First-principles data

We ran HSE06 on monoclinic GePt4Si2SnZr4 (Pm) and found that its volume per atom is 19.6 A^3/atom.

When Cd4ZnS4Se (Imm2) is calculated with HSE06, the volume per atom is 24.9 A^3/atom.

We ran PET-MAD-S 1.6 (machine-learned potential) on tetragonal Ag4Ca2Ge3Sc (P-4m2) and found that its volume per atom is 21.2 A^3/atom.

When orthorhombic O3RuY (Pnma) is calculated with PET-OMat-S (machine-learned potential), the volume per atom is 11.6 A^3/atom.